Computed values

| compound | case | theory | remark | ICOHP_avg,before of retained Ru–Ru back bonds for surface Ru that ends up bonded to 1 added I [eV] | average back-bond ICOHP to Ru after surface modification (unbroken bonds, surface Ru with 1 added I) [eV] |
|---|---|---|---|---|---|
| ruthenium (10-10) surface, bare before adsorption, with 6.5 × 10¹⁴ I atoms/cm² adsorbed | 0.92 nm² surface cell | r2SCAN+rVV10 | from a provisional projection; its electronic state is in doubt; r2SCAN+rVV10's magnetism here may be an artefact | -1.60 | -1.56 |